Relaxed structures from a DFT study of interstitial H near the interface of Al2O3 on 4H-SiC(0001)

They can include metastable forms and reference structures, such as a clean host or a free molecule. Learned potentials proposed many of the starting structures, and made any amorphous part.

A periodic cell (Al50C75H5O81Si75, charge +1), relaxed in r2SCAN:
286
Lattice="11.0974 0 0 -0.4268 11.0892 0 0.2194 0.2714 24.2736" pbc="T T T"
C 8.159 0.778 0.113
C 5.565 9.611 0.141
C 10.299 3.046 0.231
C 7.294 3.73 0.209
C 4.259 4.421 0.172
C 6.46 6.639 0.209
C 0.432 8.167 0.2
C 2.571 10.455 0.173
C 0.039 0.062 0.291
C 5.16 1.5 0.291
C 3.388 7.475 0.266
C 8.661 8.886 0.261
C 2.191 2.318 0.364
C 1.265 5.199 0.387
C 9.44 5.954 0.421
Si 4.723 6.161 0.748
Si 6.466 0.247 0.79
Si 8.579 2.497 0.796
Si 5.591 3.249 0.836
Si 6.869 8.382 0.777
Si 3.898 9.196 0.836
Si 0.867 9.876 0.849
Si 3.472 1.045 0.934
Si 0.439 1.813 0.885
Si 7.709 5.432 0.896
Si 1.67 6.968 0.914
Si 8.98 10.661 0.851
Si 2.618 4.026 1.006
Si 9.894 7.668 0.99
Si 10.675 4.709 1.059
C 6.454 0.276 2.708
C 8.582 2.502 2.723
C 5.586 3.25 2.739
C 4.715 6.211 2.687
C 6.89 8.423 2.697
C 3.87 9.183 2.727
C 0.91 9.905 2.747
C 9.009 10.649 2.746
C 3.456 1.032 2.788
C 0.477 1.783 2.774
C 2.603 4.004 2.845
C 7.715 5.455 2.78
C 1.734 6.943 2.788
C 9.87 7.686 2.837
C 10.699 4.719 2.885
Si 5.169 7.933 3.34
Si 1.746 0.537 3.404
Si 9.854 1.284 3.393
Si 6.876 2.008 3.361
Si 3.899 2.763 3.422
Si 8.977 4.216 3.434
Si 6.002 4.979 3.38
Si 3.037 5.736 3.419
Si 8.143 7.188 3.402
Si 2.177 8.677 3.401
Si 10.29 9.424 3.406
Si 7.302 10.144 3.37
Si 4.328 10.888 3.388
Si 0.895 3.49 3.462
Si 0.04 6.455 3.47
C 1.754 0.539 5.294
C 9.863 1.286 5.29
C 6.873 2.013 5.269
C 3.894 2.757 5.305
C 0.904 3.494 5.333
C 8.996 4.23 5.317
C 6.01 4.982 5.279
C 3.039 5.726 5.306
C 0.05 6.456 5.338
C 8.15 7.198 5.294
C 5.168 7.936 5.255
C 2.184 8.673 5.293
C 10.296 9.425 5.295
C 7.303 10.147 5.271
C 4.319 10.888 5.281
Si 6.452 0.288 5.91
Si 3.465 1.03 5.92
Si 0.475 1.767 5.934
Si 8.572 2.506 5.928
Si 5.605 3.254 5.915
Si 2.616 3.994 5.936
Si 10.712 4.725 5.948
Si 7.72 5.473 5.923
Si 4.746 6.218 5.922
Si 1.761 6.951 5.944
Si 9.86 7.698 5.929
Si 6.871 8.429 5.916
Si 3.894 9.165 5.917
Si 0.906 9.904 5.928
Si 9.007 10.65 5.917
C 6.447 0.286 7.8
C 3.469 1.035 7.805
C 0.484 1.767 7.817
C 8.574 2.509 7.816
C 5.614 3.261 7.804
C 2.621 3.994 7.82
C 10.72 4.727 7.827
C 7.737 5.481 7.805
C 4.752 6.219 7.814
C 1.764 6.944 7.827
C 9.867 7.701 7.806
C 6.872 8.43 7.808
C 3.893 9.168 7.815
C 0.914 9.897 7.813
C 9.009 10.651 7.803
Si 8.143 0.78 8.445
Si 5.181 1.532 8.428
Si 2.197 2.267 8.446
Si 10.288 2.993 8.44
Si 4.333 4.49 8.439
Si 9.443 5.98 8.446
Si 8.58 8.926 8.444
Si 10.727 11.125 8.435
Si 7.317 3.771 8.454
Si 1.335 5.217 8.458
Si 6.463 6.704 8.461
Si 3.47 7.445 8.458
Si 0.479 8.172 8.452
Si 5.598 9.654 8.466
Si 2.615 10.406 8.454
C 8.125 0.776 10.349
C 5.185 1.546 10.305
C 10.28 2.982 10.322
C 4.338 4.484 10.335
C 9.466 5.998 10.317
C 0.494 8.161 10.349
C 8.581 8.935 10.325
C 10.736 11.113 10.319
C 2.206 2.275 10.357
C 7.332 3.794 10.369
C 1.339 5.202 10.363
C 6.475 6.7 10.352
C 3.465 7.442 10.361
C 5.589 9.647 10.382
C 2.618 10.421 10.365
Si 0.484 1.757 10.907
Si 8.563 2.502 10.903
Si 5.635 3.265 10.919
Si 2.634 3.998 10.946
Si 10.702 4.724 10.943
Si 9.009 10.654 10.917
Si 6.409 0.286 10.996
Si 3.495 1.065 10.968
Si 7.798 5.537 11.04
Si 4.772 6.214 10.953
Si 1.761 6.914 10.969
Si 9.87 7.718 10.962
Si 6.884 8.418 11.011
Si 3.879 9.163 10.976
Si 0.915 9.882 10.955
H 0.519 1.703 12.383
H 4.735 6.185 12.446
O 10.609 4.675 12.528
O 6.179 0.325 12.63
O 8.446 2.461 12.567
O 5.636 3.201 12.594
O 2.789 4.014 12.628
O 1.858 6.87 12.637
O 9.779 7.897 12.619
O 6.936 8.288 12.613
O 3.729 9.264 12.645
O 0.9 9.692 12.608
O 9.118 10.744 12.556
O 3.637 1.163 12.652
O 8.028 5.697 12.675
Al 4.243 10.858 13.507
Al 4.053 2.931 13.552
Al 9.372 4.122 13.65
Al 8.152 7.433 13.561
Al 2.069 8.498 13.666
Al 10.21 9.454 13.677
Al 9.597 1.055 13.767
Al 6.928 2.386 13.761
Al 2.57 5.441 13.912
O 10.352 2.635 14.13
O 10.496 11.125 14.466
O 7.984 1.046 14.605
O 5.157 1.975 14.644
O 7.761 3.785 14.605
O 8.763 8.908 14.619
O 3.962 4.428 14.705
O 2.885 7.104 14.742
O 2.762 10.164 14.685
O 0.543 8.812 14.79
O 2.045 1.65 14.95
Al 1.108 11.024 14.932
O 1.294 4.556 14.951
O 9.783 5.252 15.041
Al 0.731 2.798 15.055
O 7.654 6.846 15.249
O 5.132 10.568 15.234
Al 7.967 5.16 15.726
Al 6.728 11.226 15.805
Al 0.164 5.51 15.946
Al 4.768 1.325 16.242
Al 8.207 8.409 16.217
Al 3.84 9.627 16.152
Al 4.465 4.393 16.386
Al 2.876 7.165 16.501
O 10.956 2.372 16.622
O 0.994 6.908 16.64
Al 0.427 8.645 16.593
O 0.643 10.63 16.703
O 6.241 4.405 16.757
O 4.577 7.997 16.779
O 6.418 1.405 16.911
O 7.444 10.043 16.881
O 2.364 8.876 17.001
O 4.043 2.767 17.069
O 9.772 8.501 17.178
O 3.555 11.085 17.244
O 8.907 5.09 17.32
O 3.271 5.529 17.267
Al 0.257 0.939 17.548
O 0.356 4.687 17.582
Al 6.855 2.975 17.693
Al 10.036 3.571 17.715
O 7.346 7.488 17.718
O 8.535 2.63 18.058
Al 1.923 10.414 18.079
Al 5.665 7.803 18.163
O 1.838 1.138 18.398
Al 1.883 5.106 18.358
Al 8.705 6.519 18.351
Al 3.284 2.151 18.525
O 9.709 11.204 18.571
Al 7.176 10.311 18.66
O 0.662 9.091 18.759
O 5.564 9.523 18.793
Al 9.925 9.149 18.986
O 10.619 2.627 19.209
O 2.381 3.559 19.194
O 4.684 1.381 19.411
Al 9.148 1.471 19.38
O 6.214 3.532 19.362
O 9.877 7.285 19.44
O 7.412 0.791 19.52
O 5.384 6.503 19.49
Al 4.428 10.695 19.473
O 8.214 9.307 19.621
O 1.594 6.26 19.705
O 2.717 10.379 19.708
O 8.171 5.559 19.756
Al 6.51 5.179 19.93
Al 1.518 8.05 19.926
Al 1.005 2.808 20.072
O 3.296 8.116 20.322
Al 5.886 2.182 20.493
Al 9.411 6.304 20.931
O 1.482 1.377 21.043
Al 4.353 6.933 20.954
O 10.237 9.718 20.985
O 9.602 1.196 21.2
O 0.66 4.09 21.222
O 4.655 10.389 21.272
Al 8.526 9.197 21.413
Al 2.984 9.662 21.411
Al 11.124 0.306 21.498
Al 1.475 5.687 21.468
O 4.4 2.622 21.599
O 3.39 5.503 21.588
O 1.393 8.902 21.553
O 11.019 6.833 21.714
O 8.218 7.415 21.691
O 7.188 2.362 21.792
O 6.441 5.165 21.765
O 5.583 7.884 21.891
O 9.237 4.698 22.018
O 7.294 10.364 21.972
Al 2.952 1.504 22.099
Al 8.243 0.959 22.374
Al 5.746 9.642 22.439
Al 7.644 3.981 22.524
Al -0.043 8.52 22.547
Al 3.928 4.104 22.62
Al 6.813 6.809 22.552
Al 10.803 4.143 22.746
O 2.776 10.981 22.88
H 2.343 8.095 23.048
O 0.39 0.318 23.141
O 3.315 7.987 23.058
O 9.358 9.114 23.121
O 2.575 2.856 23.166
O 1.187 5.238 23.234
H 5.367 1.767 23.471
H 9.715 6.266 23.607

A periodic cell (Al50C75H5O81Si75, charge -1), relaxed in r2SCAN:
286
Lattice="11.0974 0 0 -0.4268 11.0892 0 0.2194 0.2714 24.2736" pbc="T T T"
C 8.154 0.773 0.117
C 5.557 9.619 0.089
C 7.296 3.721 0.234
C 4.258 4.432 0.206
C 6.453 6.635 0.208
C 0.431 8.172 0.173
C 2.553 10.466 0.183
C 0.027 0.082 0.299
C 5.151 1.504 0.294
C 10.301 3.053 0.255
C 3.424 7.406 0.303
C 8.662 8.89 0.256
C 2.182 2.335 0.384
C 1.265 5.205 0.412
C 9.438 5.949 0.432
Si 6.853 8.394 0.728
Si 6.455 0.231 0.767
Si 8.579 2.49 0.8
Si 5.587 3.249 0.836
Si 4.731 6.161 0.8
Si 3.899 9.155 0.756
Si 0.846 9.874 0.83
Si 8.969 10.662 0.848
Si 3.466 1.057 0.929
Si 0.435 1.824 0.906
Si 7.702 5.432 0.896
Si 1.7 6.983 0.861
Si 2.62 4.036 1.026
Si 9.895 7.673 0.97
Si 10.677 4.714 1.07
C 6.446 0.273 2.705
C 8.579 2.498 2.737
C 4.732 6.194 2.73
C 6.884 8.424 2.682
C 3.861 9.18 2.694
C 0.899 9.906 2.74
C 3.449 1.033 2.79
C 0.472 1.786 2.795
C 5.583 3.245 2.751
C 7.713 5.452 2.79
C 1.729 6.945 2.775
C 9.868 7.685 2.832
C 9.004 10.65 2.753
C 2.601 4.006 2.868
C 10.696 4.72 2.9
Si 5.166 7.934 3.326
Si 1.739 0.535 3.401
Si 9.848 1.282 3.398
Si 6.87 2.001 3.358
Si 3.896 2.762 3.426
Si 8.974 4.214 3.436
Si 6.005 4.972 3.396
Si 3.035 5.743 3.421
Si 8.138 7.19 3.389
Si 2.174 8.673 3.379
Si 10.283 9.422 3.399
Si 7.294 10.14 3.358
Si 4.32 10.877 3.368
Si 0.892 3.493 3.471
Si 0.043 6.46 3.461
C 1.748 0.535 5.297
C 9.856 1.283 5.301
C 6.867 2.008 5.275
C 3.889 2.754 5.315
C 0.898 3.492 5.346
C 8.991 4.227 5.326
C 6.009 4.975 5.297
C 3.031 5.726 5.316
C 0.044 6.455 5.34
C 8.143 7.196 5.293
C 5.162 7.937 5.255
C 2.178 8.672 5.288
C 10.289 9.422 5.296
C 7.297 10.144 5.271
C 4.311 10.883 5.274
Si 6.444 0.282 5.904
Si 3.459 1.024 5.917
Si 0.468 1.763 5.937
Si 8.565 2.503 5.93
Si 5.601 3.249 5.92
Si 2.61 3.994 5.939
Si 7.716 5.471 5.927
Si 4.741 6.217 5.92
Si 1.753 6.951 5.942
Si 9.853 7.695 5.925
Si 6.864 8.427 5.911
Si 3.887 9.162 5.91
Si 0.9 9.899 5.923
Si 8.999 10.645 5.915
Si 10.706 4.725 5.95
C 6.438 0.282 7.799
C 3.46 1.03 7.806
C 0.475 1.762 7.823
C 8.565 2.505 7.822
C 5.606 3.256 7.811
C 2.612 3.991 7.827
C 10.711 4.724 7.834
C 7.729 5.478 7.813
C 4.744 6.216 7.817
C 1.754 6.941 7.831
C 9.857 7.697 7.808
C 6.864 8.425 7.809
C 3.884 9.164 7.814
C 0.904 9.893 7.814
C 9 10.646 7.806
Si 8.134 0.775 8.445
Si 5.172 1.527 8.428
Si 2.188 2.263 8.448
Si 10.278 2.989 8.445
Si 4.324 4.486 8.444
Si 8.57 8.922 8.447
Si 10.717 11.119 8.439
Si 7.308 3.767 8.461
Si 1.325 5.214 8.464
Si 9.434 5.977 8.452
Si 6.454 6.7 8.463
Si 3.461 7.442 8.459
Si 0.468 8.168 8.455
Si 5.59 9.65 8.464
Si 2.606 10.4 8.453
C 8.115 0.77 10.348
C 5.174 1.54 10.303
C 10.267 2.976 10.329
C 4.326 4.48 10.341
C 9.453 5.993 10.325
C 8.57 8.93 10.33
C 10.724 11.107 10.326
C 2.196 2.27 10.359
C 7.32 3.789 10.379
C 1.325 5.197 10.371
C 6.463 6.696 10.354
C 3.454 7.438 10.362
C 0.48 8.155 10.353
C 5.581 9.643 10.38
C 2.607 10.414 10.362
Si 0.473 1.752 10.912
Si 8.549 2.494 10.914
Si 5.62 3.257 10.931
Si 8.996 10.648 10.928
Si 6.4 0.283 10.994
Si 3.485 1.056 10.965
Si 2.622 3.993 10.954
Si 10.685 4.719 10.955
Si 7.784 5.533 11.048
Si 4.76 6.211 10.956
Si 1.751 6.912 10.975
Si 9.856 7.714 10.975
Si 6.873 8.413 11.018
Si 3.872 9.16 10.979
Si 0.905 9.874 10.963
H 0.508 1.703 12.387
H 4.725 6.184 12.447
O 10.573 4.664 12.538
O 6.176 0.331 12.625
O 3.624 1.151 12.64
O 8.425 2.439 12.574
O 5.61 3.187 12.602
O 2.771 4.008 12.632
O 1.847 6.869 12.639
O 9.757 7.889 12.629
O 6.922 8.278 12.618
O 3.739 9.262 12.639
O 0.897 9.683 12.609
O 9.089 10.733 12.565
O 8.003 5.696 12.68
Al 4.246 10.857 13.519
Al 4.016 2.909 13.568
Al 8.118 7.415 13.595
Al 9.345 4.117 13.68
Al 2.046 8.492 13.686
Al 10.182 9.425 13.713
Al 9.574 1.04 13.786
Al 6.905 2.361 13.776
Al 2.565 5.439 13.934
O 10.327 2.624 14.143
O 10.487 11.109 14.457
O 7.964 1.027 14.623
O 5.122 1.928 14.632
O 7.728 3.777 14.602
O 8.731 8.873 14.647
O 3.962 4.424 14.701
O 2.869 7.099 14.748
O 2.743 10.166 14.655
O 0.512 8.769 14.784
O 2.032 1.68 14.883
O 1.271 4.57 14.943
Al 1.11 11.051 14.917
Al 0.711 2.813 15.065
O 9.758 5.23 15.068
O 5.143 10.525 15.201
O 7.616 6.81 15.272
Al 7.911 5.123 15.78
Al 6.704 11.214 15.841
Al 0.144 5.526 15.959
Al 3.85 9.613 16.131
Al 4.736 1.339 16.26
Al 8.158 8.384 16.271
Al 4.456 4.391 16.396
Al 2.893 7.176 16.521
O 10.977 2.36 16.633
Al 0.424 8.654 16.602
O 0.998 6.909 16.665
O 4.583 8.008 16.744
O 0.661 10.644 16.668
O 6.223 4.338 16.8
O 6.378 1.398 16.908
O 2.355 8.889 16.941
O 7.425 10.025 16.9
O 3.953 2.775 17.006
O 3.254 5.518 17.247
O 9.765 8.521 17.178
O 3.536 11.069 17.195
O 8.86 5.099 17.35
Al 0.275 0.918 17.551
O 0.332 4.681 17.556
Al 10.015 3.575 17.722
Al 6.826 2.907 17.81
O 7.256 7.516 17.765
O 8.542 2.604 18.007
Al 1.964 10.417 18.062
Al 1.853 5.12 18.348
Al 5.476 7.78 18.286
O 1.852 1.102 18.397
Al 8.574 6.492 18.417
Al 3.232 2.199 18.496
O 9.773 11.195 18.595
O 0.697 9.077 18.701
Al 7.19 10.225 18.697
O 5.545 9.546 18.899
Al 9.963 9.068 19.003
O 10.592 2.66 19.227
O 2.323 3.57 19.169
Al 9.152 1.436 19.35
O 4.607 1.459 19.302
O 7.49 0.737 19.417
O 9.847 7.22 19.425
O 6.231 3.415 19.476
O 5.446 6.42 19.53
O 3.472 7.859 19.453
Al 4.466 10.803 19.564
O 1.491 6.213 19.698
Al 1.739 7.984 19.672
O 8.283 9.274 19.664
O 8.137 5.495 19.813
O 2.759 10.354 19.794
Al 6.468 5.086 20.024
Al 0.968 2.85 20.096
Al 5.769 1.992 20.653
Al 9.429 6.216 20.934
Al 4.378 7.31 20.888
O 1.458 1.398 21.039
O 10.331 9.675 21.043
O 9.571 1.17 21.186
O 4.993 11.23 21.234
O 0.712 4.114 21.261
O 1.489 8.57 21.387
Al 11.079 0.316 21.516
Al 1.468 5.784 21.492
Al 8.53 9.135 21.467
Al 2.666 9.854 21.523
O 4.305 2.766 21.591
O 5.946 7.907 21.647
O 3.376 5.785 21.669
O 6.455 5.105 21.849
O 10.965 6.722 21.778
O 8.38 7.339 21.799
O 7.168 2.319 21.851
O 3.984 8.897 21.916
O 9.251 4.603 22.028
O 7.307 10.311 21.986
Al 2.916 1.647 22.099
Al 5.596 9.704 22.272
Al 8.201 0.904 22.36
Al 7.653 3.919 22.544
Al 6.881 6.78 22.536
Al -0.003 8.421 22.472
Al 3.915 4.287 22.605
Al 10.833 4.154 22.765
O 2.656 11.097 22.863
O 9.402 9.154 23.137
O 0.364 0.444 23.153
O 2.535 2.94 23.206
O 1.206 5.241 23.266
H 5.35 1.776 23.475
H 3.598 7.667 23.487
H 9.71 6.252 23.617

A periodic cell (Al50C75H5O81Si75, charge +1), relaxed in HSE06:
286
Lattice="11.0974 0 0 -0.4268 11.0892 0 0.2194 0.2714 24.2736" pbc="T T T"
C 3.292 7.09 0.004
C 8.187 0.832 0.12
C 10.308 3.11 0.199
C 7.315 3.785 0.207
C 4.291 4.427 0.21
C 6.471 6.697 0.228
C 0.454 8.267 0.195
C 5.632 9.713 0.197
C 0.041 0.112 0.287
C 5.185 1.559 0.342
C 8.66 8.941 0.266
C 2.555 10.664 0.332
C 2.196 2.409 0.363
C 1.235 5.234 0.383
C 9.457 6.02 0.423
Si 6.52 0.334 0.826
Si 8.604 2.552 0.786
Si 4.77 6.148 0.794
Si 6.89 8.438 0.818
Si 3.941 9.499 0.825
Si 0.447 1.873 0.86
Si 5.626 3.293 0.873
Si 7.73 5.486 0.904
Si 1.619 6.982 0.879
Si 0.868 9.96 0.919
Si 8.992 10.711 0.873
Si 3.481 1.207 1.02
Si 2.617 4.094 1.01
Si 9.909 7.74 0.989
Si 10.668 4.747 1.058
C 6.467 0.326 2.732
C 8.593 2.546 2.72
C 4.731 6.239 2.706
C 6.895 8.463 2.719
C 3.86 9.196 2.674
C 3.466 1.103 2.847
C 0.481 1.827 2.761
C 5.606 3.295 2.768
C 7.727 5.498 2.787
C 1.737 6.99 2.765
C 9.877 7.735 2.84
C 0.901 9.958 2.789
C 9.01 10.69 2.763
C 2.607 4.051 2.851
C 10.704 4.762 2.884
Si 5.175 7.965 3.335
Si 1.745 0.592 3.424
Si 9.861 1.328 3.394
Si 6.891 2.055 3.381
Si 8.985 4.256 3.438
Si 6.02 5.019 3.401
Si 3.037 5.781 3.418
Si 8.154 7.228 3.41
Si 2.167 8.713 3.393
Si 10.287 9.468 3.428
Si 7.308 10.186 3.388
Si 4.334 10.936 3.39
Si 3.912 2.827 3.455
Si 0.899 3.533 3.461
Si 0.045 6.499 3.464
C 5.164 7.973 5.246
C 1.751 0.581 5.304
C 9.864 1.324 5.291
C 6.877 2.051 5.28
C 3.898 2.805 5.326
C 0.905 3.53 5.332
C 8.998 4.266 5.318
C 6.016 5.021 5.29
C 3.037 5.765 5.303
C 0.05 6.493 5.332
C 8.151 7.232 5.296
C 2.185 8.708 5.284
C 10.291 9.46 5.307
C 7.304 10.183 5.278
C 4.317 10.916 5.275
Si 6.453 0.323 5.909
Si 3.463 1.069 5.919
Si 0.472 1.806 5.939
Si 8.575 2.543 5.932
Si 5.61 3.294 5.928
Si 2.613 4.035 5.942
Si 10.713 4.762 5.946
Si 7.724 5.508 5.929
Si 4.744 6.255 5.92
Si 1.758 6.987 5.941
Si 9.859 7.731 5.93
Si 6.868 8.463 5.911
Si 3.891 9.196 5.915
Si 0.905 9.94 5.926
Si 9.006 10.687 5.92
C 6.44 0.319 7.792
C 3.465 1.066 7.799
C 0.479 1.799 7.816
C 8.569 2.541 7.816
C 5.612 3.293 7.81
C 2.614 4.027 7.822
C 10.714 4.758 7.823
C 7.733 5.51 7.806
C 4.745 6.249 7.806
C 1.756 6.973 7.822
C 9.86 7.729 7.801
C 6.864 8.46 7.796
C 3.886 9.198 7.806
C 0.908 9.927 7.806
C 9.003 10.683 7.801
Si 8.136 0.811 8.438
Si 5.175 1.562 8.422
Si 2.191 2.298 8.443
Si 10.281 3.023 8.435
Si 4.327 4.521 8.44
Si 9.437 6.008 8.445
Si 3.462 7.474 8.449
Si 0.47 8.201 8.445
Si 8.572 8.954 8.432
Si 2.609 10.435 8.445
Si 10.721 11.154 8.43
Si 7.312 3.8 8.46
Si 1.325 5.246 8.461
Si 6.455 6.734 8.45
Si 5.592 9.685 8.454
C 8.114 0.801 10.335
C 5.174 1.571 10.293
C 10.269 3.003 10.309
C 4.328 4.509 10.333
C 9.453 6.018 10.315
C 6.459 6.727 10.33
C 3.451 7.465 10.342
C 0.477 8.184 10.334
C 8.566 8.957 10.306
C 2.607 10.445 10.347
C 10.726 11.136 10.31
C 2.197 2.299 10.351
C 7.323 3.817 10.375
C 1.322 5.222 10.366
C 5.581 9.677 10.358
Si 0.472 1.781 10.895
Si 8.557 2.521 10.899
Si 5.622 3.284 10.919
Si 2.625 4.022 10.942
Si 10.679 4.739 10.945
Si 4.759 6.243 10.939
Si 9.851 7.741 10.947
Si 3.873 9.186 10.948
Si 0.904 9.901 10.943
Si 8.997 10.672 10.898
Si 6.399 0.314 10.976
Si 3.486 1.084 10.951
Si 7.777 5.568 11.031
Si 1.746 6.942 10.955
Si 6.869 8.443 10.991
H 0.498 1.736 12.371
H 4.728 6.218 12.428
O 10.551 4.641 12.526
O 9.085 10.739 12.533
O 6.175 0.372 12.612
O 3.628 1.17 12.632
O 8.456 2.449 12.565
O 5.618 3.191 12.593
O 2.787 4.021 12.623
O 1.825 6.895 12.612
O 9.738 7.91 12.598
O 6.904 8.316 12.589
O 3.752 9.278 12.601
O 0.891 9.704 12.585
O 7.966 5.747 12.654
Al 4.04 2.897 13.545
Al 8.097 7.429 13.537
Al 4.236 10.849 13.474
Al 2.015 8.476 13.642
Al 6.9 2.335 13.74
Al 9.371 4.032 13.671
Al 10.148 9.431 13.661
Al 9.565 1.017 13.765
Al 2.552 5.377 13.943
O 10.336 2.574 14.18
O 10.458 11.085 14.438
O 7.953 1.01 14.601
O 5.128 1.927 14.643
O 7.734 3.748 14.581
O 8.692 8.899 14.606
O 2.717 10.109 14.605
O 3.924 4.348 14.734
O 2.867 7.037 14.714
O 0.474 8.764 14.729
O 2.018 1.591 14.935
Al 1.073 10.974 14.887
O 1.268 4.487 14.969
Al 0.719 2.733 15.099
O 9.766 5.167 15.057
O 7.652 6.805 15.237
O 5.111 10.498 15.166
Al 7.974 5.117 15.7
Al 6.678 11.174 15.78
Al 0.136 5.432 15.971
Al 3.79 9.58 16.066
Al 4.725 1.287 16.245
Al 8.159 8.369 16.207
Al 4.419 4.311 16.419
Al 2.817 7.111 16.47
Al 0.356 8.579 16.523
O 0.936 6.854 16.582
O 0.59 10.58 16.645
O 11.005 2.327 16.703
O 6.194 4.332 16.77
O 4.51 7.995 16.809
O 2.266 8.812 16.819
O 6.387 1.349 16.913
O 7.35 9.995 16.892
O 4.014 2.685 17.142
O 9.716 8.471 17.141
O 3.475 11.032 17.113
O 3.239 5.482 17.248
O 8.86 5.017 17.323
Al 0.269 0.844 17.58
O 0.333 4.678 17.641
Al 6.849 2.925 17.69
O 7.278 7.425 17.7
Al 10.042 3.523 17.773
Al 1.916 10.259 17.936
O 8.528 2.583 18.098
Al 5.624 7.794 18.163
Al 1.881 5.117 18.398
Al 8.594 6.424 18.352
O 1.859 0.911 18.476
Al 3.238 2.016 18.581
O 9.651 11.204 18.559
O 0.563 9.082 18.742
Al 7.113 10.324 18.668
O 5.563 9.458 18.922
Al 9.865 9.056 18.958
O 2.345 3.484 19.18
O 10.604 2.643 19.306
O 2.853 9.56 19.325
Al 9.168 1.443 19.427
O 6.132 3.446 19.359
O 9.78 7.213 19.387
O 5.267 6.513 19.525
O 7.345 0.812 19.573
O 4.552 1.112 19.553
O 1.785 6.429 19.633
O 8.162 9.301 19.594
Al 4.296 10.412 19.683
O 8.053 5.527 19.776
Al 6.4 5.115 19.945
Al 1.644 8.365 20.003
Al 0.983 2.89 20.172
Al 5.956 2.023 20.444
Al 9.399 6.346 20.915
Al 4.304 6.854 21.03
O 10.132 9.636 20.978
O 1.523 1.431 21.098
O 9.655 1.077 21.202
O 0.699 4.283 21.192
Al 1.581 5.92 21.437
O 2.865 7.809 21.353
Al 8.447 9.199 21.395
O 1.274 9.55 21.54
O 4.384 10.167 21.459
Al 10.824 11.266 21.474
O 4.486 2.534 21.639
O 3.474 5.36 21.579
O 0.001 7.03 21.634
O 8.175 7.419 21.681
O 7.264 2.357 21.776
O 6.408 5.133 21.79
O 9.264 4.785 22.01
O 5.516 7.828 21.953
O 7.192 10.362 21.952
Al 3.006 1.521 22.129
Al 2.885 9.442 22.249
Al 8.292 0.936 22.376
Al 7.68 3.983 22.506
Al -0.071 8.681 22.51
Al 5.698 9.592 22.523
Al 4.036 4.044 22.64
Al 6.8 6.781 22.566
Al 10.857 4.287 22.729
O 9.286 9.129 23.138
O 2.767 11.105 23.119
O 2.635 2.886 23.188
O 1.199 5.365 23.231
O -0.121 11.33 23.157
H 3.344 6.745 23.399
H 5.378 1.827 23.523
H 9.719 6.334 23.608
O 3.658 8.713 23.79
